{"formula": "WTe2", "case": "sheet, two layers, turned 180°, Te over a hollow", "xc": "LDA", "electron affinity [eV]": 3.19}
{"formula": "GaS", "case": "sheet, two layers, parallel, S over S", "xc": "optB88-vdW", "electron affinity [eV]": 4.06}